Within r²SCAN+rVV10, a free-standing HfO2 slab (parent phase: polar orthorhombic Pca21, orientation: (100), cation layers: 2) (unpassivated film, lattice optimized in the film plane, pre-relaxation areas, c is the polar axis) (remark: not checked against measurements; the film left that phase as it relaxed, and what it became depends on the search) is found to have a slab energy in excess of the bulk crystal divided by the total area of both surfaces of 1.127 J/m², a relative energy with the bulk monoclinic (P21/c) phase set to zero of 933.5 meV per cation and an absolute vacuum-level difference between the two surfaces of 0.00 eV.